{"formula": "Cu2MoBr6", "sg": "R-3, no. 148", "case": "isolated sheet, 2-layer stack", "xc": "TM", "magnetic moment [μB/atom]": 0.2}
{"formula": "(10-10) Mn2Co3Ge surface", "sg": "P-3m1, no. 164", "case": "d_slab = 10.4 Å", "xc": "HSE06 hybrid DFT", "magnetic moment [μB/atom]": 1.9}